DFT results

DFT-HSE06 gives Ba4Pt8AsP3 (C222) a formation energy from the elements of -1.05 eV/atom. DFT-HSE06 gives YCuAs2 (C2/m) an electronic DOS in a window of about ±0.4 eV centered on the Fermi energy of 0.140 states/eV per atom. PET-MAD-S 1.6 (machine-learned potential) gives CaAlSiH (11-20) (P3m1) (film thickness 8.2 Å) a γ_surf of 1.02 J m-2. DFT-HSE06 predicts that P on the Te site (P_{Te}) (next to 3 Ag and 3 Sb) in Ag4GeSb3Te8 (R-3m) (substitution level 1/16) has an electronic DOS in a window of about ±0.4 eV centered on the Fermi energy of 0.249 states/eV per atom.